{"formula": "bare Pt(111) surface", "case": "Si atom (in C3H9Si; bonded to 3 C, and to Pt of the surface) of the adsorbed product of the step SiHMe3 → SiMe3* + H*, coverage 0.94 per nm²", "xc": "RPBE ΔSCF on r2SCAN+rVV10 geometries", "remark": "not checked against measurements; the program warned about the relaxation's electronic state; the product may have lower forms", "core-level Si 2p3/2 binding-energy shift (relative to Si bonded to H and 3 C in gaseous SiHMe3, after adding the adsorbate-free surface's work function) [eV]": -1.32}
{"formula": "H diffusion along the coincidence interface of Rh(111) with bcc Ta(110)", "case": "matched at 6:5 surface cells, rotated by 19.5°, Ta strained by -0.4% and -2.4%", "xc": "DFT (PBEsol)", "remark": "the same calculation in r2SCAN missed its lab check; an idealized interface; the defect probably lies lower away from the interface", "H interstitial migration barrier along [-101] [eV]": 0.53, "H interstitial migration barrier along [1-21] [eV]": 0.53}
{"formula": "single Sr atom on free-standing graphene with a six-atom vacancy (one ring removed) whose 6 edge atoms are each terminated by one F", "case": "at the transition state for passing through", "xc": "r2SCAN+rVV10", "sheet distortion energy (E_dist) [eV]": 3.70}
{"formula": "otherwise H-passivated (110) surface of Si", "case": "band of the antisymmetric C-H stretch of CH3 bonded to Ga (4 modes per cell) at the reacting site after the step Ga(CH3)3(g) → Ga(CH3)2* + CH3* (at two bonded surface atoms (bare Si and bare Si)), 1.3 nm² cell", "xc": "DFT (PBEsol)", "remark": "not checked against measurements; the product may have lower forms", "out-of-plane IR intensity per cell [km/mol]": 6.3}